First-principles data

rev-vdW-DF2//r2SCAN+rVV10 predicts that the reaction SiH3(g) + Cl* → SiH3Cl(g) (abstraction by a radical) at a surface Sn atom next to Ge on Cl-covered Ge(001)-2×1 (2.56 nm² cell) (remark: not checked against measurements) has a ΔE$_{rxn}$ from the separated reactants to the separated products of -1.35 eV, a reaction energy to the adsorbed product state, referenced to the separated reactants, before desorption of -1.65 eV and a ΔE$_{des}$ of the gaseous product of 0.30 eV. r2SCAN+rVV10 gives the reaction GeCl3* + H* → GeCl2* + HCl(g) (elimination from an adsorbed fragment; the group's Cl leaves with the other site's H) at the two atoms of one dimer (Si-GeCl3 and Si-H) on otherwise hydrogen-terminated Si(001)-2×1 surface (2.36 nm² surface cell) (remark: not checked against measurements; the path's product lies well above the lowest) an E(separated products) − E(initial state) of 3.15 eV, a ΔE$_{r}$ to the adsorbed state, before desorption of 2.82 eV and an energy required to desorb the gaseous product of 0.34 eV. rev-vdW-DF2 predicts that the reaction Al(Cp)* → Al* + (Cp)* on Al/Cu-terminated θ-CuAl2(101) (remark: this method puts whole depositions too far uphill) has a ΔE$_{r}$ (each adsorbed species calculated separately) of 0.13 eV. r2SCAN+rVV10 gives the etch step SOCl2(g) → 2 Cl (each on 1 Si) + SO (on 1 C and 1 Si) (SOCl2 breaking its S-Cl bond) on unpassivated 4H-SiC(11$\bar{2}$0) (surface unit cell of 1.07 nm²) (remark: not checked against measurements) a reaction energy ΔE$_{r}$ from the isolated reactants to the product of -3.73 eV.